Simulation summary

H2FeO2, ultrathin sheet, in-plane εxx = εyy = -0.5% by DFT-r2SCAN -> electron affinity (EA) 1.06 eV
Sc4InN5 in R-3m, no. 166, -1% [11-20] uniaxial strain by DFT (LDA) -> c-axis lattice parameter 38.60 Å, ρ 5.442 g/cm3, average distance from each atom to its closest neighbor 2.217 Å, minimum first-shell coordination distance d_min of Sc 2.198 Å, longest center-to-vertex distance in the Sc coordination polyhedron 2.242 Å, strain averaged over the two transverse directions 0.217 %